DFT results

HgGaSbTe [R3m] by HSE06 hybrid DFT (remark: without spin-orbit coupling) -> calculated band gap 0.23 eV
CaAlSiH [P3m1] by HSE06 hybrid DFT -> calculated band gap 0.89 eV
spinel cadmium orthogermanate by HSE06 hybrid DFT -> calculated band gap 2.33 eV [experimental value: Cd2GeO4 (amorphous): optical gap = 3.4 eV]
MnNiRhSn [F-43m] by r2SCAN meta-GGA -> calculated band gap 0.00 eV
AgVCl5 [P-1] by HSE06 hybrid DFT -> calculated band gap 1.98 eV
angelellite (Fe4O3(AsO4)2) [P-1] by r²SCANh -> calculated band gap 2.81 eV
In2TeS4 [I4/m] by HSE06 hybrid DFT -> calculated band gap 2.40 eV
TlGaSe2 [I4/mcm] by r2SCAN meta-GGA -> calculated band gap 0.85 eV [experimental value: TlGaSe2 (monoclinic, C2/c): band gap = 1.95 eV (indirect)]
In2GeSe4 [C2/c] by optB86b-vdW -> calculated band gap 0.00 eV
B2 potassium bromide by HSE06 hybrid DFT -> calculated band gap 5.19 eV [experimental value: KBr (rock-salt, Fm-3m): band gap = 7.5 eV (approximate)]
Ge3P4 [P-43m] by HSE06 hybrid DFT -> calculated band gap 0.77 eV
Mn5V4O12 [C2/c] by r²SCAN+U -> calculated band gap 0.66 eV
RbCu2S3 [C2/m] by r²SCANh -> calculated band gap 1.40 eV
SiAs4Se8 [F-43m] by HSE06 hybrid DFT -> calculated band gap 1.03 eV
CuGaSnS4 [Imma] by HSE06 hybrid DFT -> calculated band gap 1.46 eV
β-silver gallium oxide by HSE06 hybrid DFT -> calculated band gap 1.86 eV [experimental value: band gap = 2.1 eV (β)]